First-principles data

At the DFT-r2SCAN level, Li7Si2B3O12 (P-4, tetragonal) shows a magnetic moment per atom of 0.00 μ_B/atom.

According to DFT-PBE, La2MnH7 (P3m1, trigonal) has a magnetic moment per atom of 0.00 μ_B/atom.

According to DFT-r2SCAN, NdOs2Si2 (I4/mmm, tetragonal) (remark: 4f moments left out) has a magnetic moment per atom of 0.00 μ_B/atom.

At the r2SCAN+U level, manganese carbonate (Pnma, orthorhombic) shows a magnetic moment per atom of 0.00 μ_B/atom.

According to r2SCANh, Li5TlO3 (R3m, rhombohedral) has a magnetic moment per atom of 0.00 μ_B/atom.

According to DFT-r2SCAN, Ca2FeCo2Ge5 (Ibam, orthorhombic) has a magnetic moment per atom of 0.24 μ_B/atom.

At the DFT-r2SCAN level, LiCr2As2 (P-4m2, tetragonal) shows a magnetic moment per atom of 1.40 μ_B/atom.

At the DFT-PBE level, LiMoF6 (Fm-3m, cubic) shows a magnetic moment per atom of 0.12 μ_B/atom.

According to PBE0, YScF6 (Fm-3m) has a magnetic moment per atom of 0.00 μ_B/atom.

At the DFT-r2SCAN level, RbAg2As (I41/amd, tetragonal) shows a magnetic moment per atom of 0.00 μ_B/atom.

At the DFT-PBE level, HfMoSi (P-62m, hexagonal) shows a magnetic moment per atom of 0.00 μ_B/atom.

According to r2SCAN+rVV10, Cs2HgPdCl6 (Fm-3m) has a magnetic moment per atom of 0.00 μ_B/atom.

According to r2SCAN+rVV10, Cs2CrPS5 (P21, monoclinic) has a magnetic moment per atom of 0.00 μ_B/atom.

According to DFT-r2SCAN, BaLa4Bi4Te (I4/mmm, tetragonal) has a magnetic moment per atom of 0.00 μ_B/atom.

At the r2SCAN+rVV10 level, TlTaSI4 (C2) shows a magnetic moment per atom of 0.00 μ_B/atom.

According to DFT-r2SCAN, Bi3Pt3O11 (Pn-3, cubic) has a magnetic moment per atom of 0.00 μ_B/atom.